{"formula": "Ni2Se3", "sg": "R-3", "xc": "PBEsol", "mean atomic volume [A^3/atom]": 16.6}
{"formula": "Ge3Se4", "sg": "C2/m", "case": "(010) surface, 7.4 Å film", "xc": "PBEsol+D3(BJ)", "remark": "doubtful: it includes the strain energy of another functional's geometry", "surface formation energy [J/m2]": 0.62}